Computed values

Compound & Case & Functional & Remark & Result \\
\hline
α-cristobalite SiO$_2$(101) slab bearing 4.9 single silanols (≡Si-OH) per square nanometer of surface & band of the bend of OH bonded to Si (mixed with the Si-O stretch of OH bonded to Si; the higher in wavenumber of 2 such; one mode per cell) at the reacting site after the step O-HfI3* + H2S → O-HfI2(SH)* + HI (earlier: HfI4 binds at O-H and loses I as HI), lateral cell size 1.6 nm² & r2SCAN+rVV10 & not checked against measurements; the product may have lower forms & absolute IR intensity A per cell (E-field perpendicular to the surface) 4.1 km/mol \\
amorphous InGaZnO$_4$ with a surface OH density of 6.9 nm⁻² & band of the scissor of SiH2 bonded to N and O (one mode per cell) at the reacting site before the step O-H* + O-SiH2(NHtBu)* → (O)2SiH2* + tBuNH2 (earlier: SiH2(NHtBu)2 binds at O-H and loses NHtBu as tBuNH2), lateral cell size 1.2 nm² & r2SCAN+rVV10 & not checked against measurements; one small patch, and a learned potential made the glass & absolute IR intensity A per cell (E-field perpendicular to the surface) 0.1 km/mol \\
hydroxylated ($\bar{1}$11) face of monoclinic-phase HfO$_2$ with singly coordinated OH at 2.3 nm⁻² and bridging OH at 2.3 nm⁻² & band of the bend of OH bonded to two Hf (the 2nd highest in wavenumber of 3 such; one mode per cell) at the reacting site before the step O-H* + HfCp2Cl2 → O-Hf(C5H5)2Cl* + HCl, lateral cell size 1.3 nm² & rev-vdW-DF2 & not checked against measurements; other bonds also changed, which the equation doesn't show & absolute IR intensity A per cell (E-field perpendicular to the surface) 52 km/mol \\
uncovered (110) face of molybdenum & band of the antisymmetric C-H stretch of CH3 bonded to C (the highest in wavenumber of 3 such; one mode per cell) at the reacting site after the step ZnEt2 → ZnEt* + Et*, lateral cell size 1.1 nm² & r2SCAN+rVV10 & not checked against measurements; the product may have lower forms & absolute IR intensity A per cell (E-field perpendicular to the surface) 0.0 km/mol \\
α-Al$_2$O$_3$(0001) (hydroxylated, bridging OH: 15.3 nm⁻²) & band of the Ti-O stretch of O bonded to two Al and Ti (mixed with the Al-O stretch of O bonded to two Al and Ti; one mode per cell) at the reacting site after the step O-SiMe3* + TiCl4 → O-TiCl3* + SiMe3Cl (earlier: SiMe3(NMe2) binds at O-H and loses NMe2 as HNMe2), lateral cell size 1.4 nm² & r2SCAN+rVV10 & not checked against measurements; the product may have lower forms & absolute IR intensity A per cell (E-field perpendicular to the surface) 98 km/mol \\
(0001) face of beta-Si$_3$N$_4$ carrying 6.0 NH$_2$ sites and 6.0 NH sites per nm² & band of the C-H stretch of CH2 bonded to C and N (mixed with the C-H stretch of CH3 bonded to N; the lower in wavenumber of 2 such; 4 modes per cell) at the reacting site after the step N-H* + Hf(NEtMe)4 → N-Hf(NEtMe)3* + HNEtMe, lateral cell size 1.5 nm² & DFT-PBEsol & not checked against measurements; the product may have lower forms; rough, from few k-points & per-cell infrared absorption intensity summed over x and y in the surface plane 710 km/mol \\
dimerized Si(100)-(2×1) slab with one Si–NH$_2$ and one Si–H bond per dimer (all Si–NH$_2$ on the same side of the row) & band of the rock of NH2 bonded to Si (3 modes per cell) at the reacting site after the step N-H* + MoO2Cl2 → N-MoO2Cl* + HCl, lateral cell size 1.2 nm² & DFT-PBEsol & not checked against measurements; the product may have lower forms & absolute IR intensity A per cell (E-field perpendicular to the surface) 1.7 km/mol \\
clean Si$_{0.75}$Ge$_{0.25}$(001)-2×1 & band of the scissor of AsH2 bonded to Si (one mode per cell) at the reacting site after the step AsH3(g) → AsH2* + H* (at the two atoms of one dimer (bare Si and bare Si)), lateral cell size 2.4 nm² & rev-vdW-DF2 & not checked against measurements; the product may have lower forms & absolute IR intensity A per cell (E-field perpendicular to the surface) 0.6 km/mol \\
uncovered (0001) face of ruthenium & band of the rock of CH3 bonded to two Ru (the higher in wavenumber of 2 such; one mode per cell) at the reacting site after the step AlMe3 → AlMe2* + Me*, lateral cell size 1.0 nm² & rev-vdW-DF2 & not checked against measurements; the product may have lower forms & absolute IR intensity A per cell (E-field perpendicular to the surface) 0.2 km/mol \\
AlN(10$\bar{1}$0) with 1 ML NH$_2$ atop surface Al and 1 ML H atop surface N (one per site) & band of the less bonded N-H stretch of hydrogen-bonded NH2 bonded to Al (one mode per cell) at the reacting site after the step N-H* + HfCl4 → N-HfCl3* + HCl, lateral cell size 0.9 nm² & DFT-PBEsol & not checked against measurements; the product may have lower forms; rough, from few k-points & per-cell infrared absorption intensity summed over x and y in the surface plane 14 km/mol \\
dimerized Ge(100)-(2×1) slab with one Ge–SH and one Ge–H bond per dimer (all Ge–SH on the same side of the row) & band of the Ge-S stretch of SH bonded to Ge (2 modes per cell) at the reacting site before the step S-H* + HfCl4 → S-HfCl3* + HCl, lateral cell size 1.3 nm² & r2SCAN+rVV10 & not checked against measurements & absolute IR intensity A per cell (E-field perpendicular to the surface) 11 km/mol \\
bare Rh(111) & band of the Mo-F stretch of F bonded to Mo and Rh (mixed with the skeletal bend at Rh bonded to F and 9 Rh; the lower in wavenumber of 2 such; one mode per cell) at the reacting site after the step MoF6 → MoF5* + F*, 1.0 nm² cell & rev-vdW-DF2 & not checked against measurements; the product may have lower forms & absolute IR intensity A per cell (E-field perpendicular to the surface) 0.1 km/mol \\
bare TiN(100) & band of the Ti-N stretch of N bonded to Hf and five Ti (mixed with the motion of the slab's own bonds; one mode per cell) at the reacting site after the step HfCl4 → HfCl3* + Cl*, 1.2 nm² cell & r2SCAN+rVV10 & not checked against measurements; the product may have lower forms & absolute IR intensity A per cell (E-field perpendicular to the surface) 0.1 km/mol \\